Compound; Space group; Case; experimental value; Functional; Remark; Computed energy band gap [eV]
CdCrIO₆; P3̄1c, trigonal; ferromagnetic (0001) sheets with alternating magnetization; -; HSE06; -; 2.91
Cr₃Re₄; I4/mmm, tetragonal; +0.75% [100]/[001] shear strain; -; MGGAC; -; 0.00
cadmium telluride (CdTe); Pm3̄m, cubic; -; CdTe (sphalerite, F-43m): band gap = 1.5 eV (at Γ); WC; -; 0.00
Ni8As2P; C2/m; -1.6% biaxial strain in the (001) plane; -; SOGGA; -; 0.00
Cu₃RhSc₄; P4/mmm, tetragonal; -; -; r²SCAN; -; 0.00
CoS₂Ti₆; P6̄2m, hexagonal; +5.4% [0001]/[11̄00] shear strain; -; r²SCAN-L; -; 0.00
Al₆CuRu₂; C2/m, monoclinic; Immm ordering; -; GGA-PBEsol; -; 0.00
Ag₃Ir₂Ni; C2/m, monoclinic; -; -; r²SCAN+rVV10; -; 0.00
GaS₃Sb₃Te₃; Pm, monoclinic; -; -; MS-B86bl; -; 0.00
FeLa₂LiO₆; R3̄, rhombohedral; biaxially strained by -3% in the (112̄0) plane, cell otherwise fixed; -; HSE06; not the ground state; 2.42
Cl₂HK; P2₁/m, monoclinic; -; -; DD-PBE0; -; 8.93
O₆Pb₂SnTi; Fm3̄m, cubic; under biaxial strain of +0.75% in the (001) plane; -; r²SCAN; -; 2.97
As₂Na₂Th; P3̄m1, trigonal; -; -; HSE06; -; 1.78
As₂La₂SSc₄; Cm, monoclinic; -; -; GGA-PBEsol; -; 0.00
VTi2Si3C6; P3m1; at 4 GPa; -; rSCAN; -; 0.00
BPdPt; Pmn2₁, orthorhombic; -; -; HISS; -; 0.00